Li2B2Se5 (space group Cmcm); DFT-PBE; calculated density 3.26 g/cm3; decomposition energy (negative if stable) 17 meV/atom; cohesive energy (E_coh) 3.70 eV/atom
Rb8Pd3Sb8 (space group C2/m); DFT-PBEsol; calculated density 4.85 g/cm3
bct5 silicon (space group I4/mmm); DFT (r2SCAN); calculated density 2.67 g/cm3; decomposition energy (negative if stable) 366 meV/atom; cohesive energy (E_coh) 4.30 eV/atom; electronic density of states at the Fermi level N(EF) 0.30 per eV per atom [expt.: Si (Fd-3m): cohesive energy 450 kJ/mol, or 4.66 eV per atom (enthalpy of sublimation); Si (phase not stated): density 2.33 g/cm³ (p+ diffused layer)]
Zr3Bi (space group Pm-3m); DFT (r2SCAN); calculated density 8.72 g/cm3; cohesive energy (E_coh) 5.08 eV/atom; electronic density of states at the Fermi level N(EF) 1.334 per eV per atom
Zr5Sb4 (space group P6_3/mcm); r²SCAN+rVV10; calculated density 7.90 g/cm3; cohesive energy (E_coh) 5.37 eV/atom; electronic density of states at the Fermi level N(EF) 0.689 per eV per atom
GdMgGa (space group P-62m); DFT (r2SCAN); calculated density 6.06 g/cm3; decomposition energy (negative if stable) -53 meV/atom; cohesive energy (E_coh) 3.39 eV/atom; electronic density of states at the Fermi level N(EF) 0.14 per eV per atom
RbReO4 (space group I41/a); DFT (r2SCAN); calculated density 4.94 g/cm3; decomposition energy (negative if stable) -184 meV/atom; cohesive energy (E_coh) 5.33 eV/atom [expt.: density 4.99 g/cm³ (H0_4)]
CeRu4Al3 (space group Im-3m); DFT (r2SCAN); calculated density 8.70 g/cm3; decomposition energy (negative if stable) 54 meV/atom; cohesive energy (E_coh) 5.57 eV/atom; electronic density of states at the Fermi level N(EF) 0.45 per eV per atom
MgPd2Sb (space group Fm-3m); DFT-PBE; calculated density 8.48 g/cm3; decomposition energy (negative if stable) -20 meV/atom; cohesive energy (E_coh) 3.50 eV/atom; electronic density of states at the Fermi level N(EF) 0.34 per eV per atom
LaAuAs2 (space group P2_1/m); DFT (r2SCAN); calculated density 8.34 g/cm3; decomposition energy (negative if stable) 101 meV/atom; cohesive energy (E_coh) 4.11 eV/atom; electronic density of states at the Fermi level N(EF) 0.03 per eV per atom
NaEuO2 (space group I4_1/amd); DFT (r2SCAN); calculated density 5.96 g/cm3; cohesive energy (E_coh) 4.80 eV/atom
Ca2(AsO4)Cl (space group Pbcm); DFT (r2SCAN); calculated density 3.42 g/cm3; decomposition energy (negative if stable) -13 meV/atom; cohesive energy (E_coh) 5.05 eV/atom [expt.: density 3.41 g/cm³ (spodiosite type, orthorhombic, X-ray)]